Compound, Symmetry, Case, Method, Remark, Result, measured
Ca4MgAg3, "P4/mmm, #123", "neutral Mg-on-Ca antisite (MgCa), 32-atom cell", r2SCAN, -, electronic DOS in a window of about ±0.4 eV centered on the Fermi energy 0.666 states/eV per atom, -
La2Ni4GeSb3, "P-4m2, #115", "Bi dopant on a Sb site (BiSb) (4-fold site), 1 in 12", MS0, doubtful: it includes the strain energy of another functional's geometry, energy of substitution 0.94 eV, -
La9AlSn2, "P4/mmm, #123", "neutral Al-on-Sn antisite (AlSn), 24-atom cell", BLYP, -, electronic DOS in a window of about ±0.4 eV centered on the Fermi energy 1.232 states/eV per atom, -
Cr4ZnC2P, P-6m2, "(11-20) surface, 5.7 Å film", LDA, -, net magnetic moment μ 0.37 μB per atom, -
In2S3, Pbam, -, HISS, -, calculated smallest direct gap 2.528 eV; directionally averaged hole effective mass (harmonic mean) 0.693 m0, "In2S3 (β, I41/amd): smallest direct gap 2.03 eV (300 K, optical)"
Ti4MnSe8, "R-3m, #166", "Pb dopant on a Ti site (PbTi) (site 2 of 2), 1 in 16", r2SCAN, -, unit-cell parameter a 7.285 Å; c 19.11 Å; average distance from the impurity site to the 6 nearest atoms 2.869 Å; volumetric strain based on volume per atom 2.658 %, -
ferruccite (NaBF4), "Cmcm, #63", "(100) face, 10.2 Å film", optB88-vdW, doubtful: the cell isn't fully relaxed, IP 9.72 eV, -
Ru6Ge2Si, "P-62m, #189", -, PBEsol+SOC, -, calculated bandgap 0.00 eV, -
Ta2Nb2CN (11-20) surface, "P3m1, #156", 4.7 Å film, r2SCAN+rVV10, -, surface formation energy 3.39 J/m2, -
Rb2LiAs, "Cmcm, #63", -, PET-MAD-S 1.6+D3(BJ) (machine-learned potential), -, K0 17 GPa, -
BaCuSi, "P213, #198", -, HISS, -, electronic DOS in a window of about ±0.4 eV centered on the Fermi energy 0.460 states/eV per atom, -
Nb2Ni3, "C2/m, #12", -, HSE06, -, average volume per atom 13.3 Å³ per atom, -
Bi2Sb2STe5, P2/m, "sheet, 1 layer", LDA, -, calculated bandgap 0.68 eV, -
PtS2, Fd-3m, "(001) surface, 7.5 Å film", HLE17, -, IP 6.92 eV, -
MgRh2 (10-10) surface, "P63/mmc, #194", 8.8 Å film, PET-OMAD-S (machine-learned potential), -, surface formation energy 1.62 J/m2, -
Ta2CrB6, "P6/mmm, #191", -, PBEsol, -, unit-cell parameter a 3.065 Å; c 9.452 Å, -
Mg2AgGaS4 (100) surface, "I-42m, #121", 14.2 Å film, LDA, -, IP 6.23 eV, -
Cu5NiSn2, "Pmm2, #25", -, r2SCAN, -, average volume per atom 13.7 Å³ per atom, -
V2Se3, P21/m, "P substituting for Se (3-fold site), 1 in 18", r2SCAN+SOC, doubtful: it includes the strain energy of another functional's geometry, energy of substitution 0.90 eV, -
Ti6ZnBi, P-6m2, "neutral Ti vacancy (site 2 of 2), 24-atom cell", r2SCAN, -, electronic DOS in a window of about ±0.4 eV centered on the Fermi energy 1.126 states/eV per atom, -
Cu4Al2InGaO8, C2/m, -, r2SCAN, -, calculated bandgap 1.57 eV, -
B5P2AsSb2 (11-20) surface, "R3m, #160", 5.2 Å film, PBEsol, -, surface formation energy 1.38 J/m2, -
ordered Sn0.125Ge0.875, "C2/m, #12", "Bi dopant on a Sn site (BiSn), 1 in 4", r2SCAN, -, electronic DOS in a window of about ±0.4 eV centered on the Fermi energy 0.148 states/eV per atom, -
CaPd4In2 (100) surface, "I4/mcm, #140", 7.9 Å film, HSE06, doubtful: it includes the strain energy of another functional's geometry, surface formation energy 1.14 J/m2, -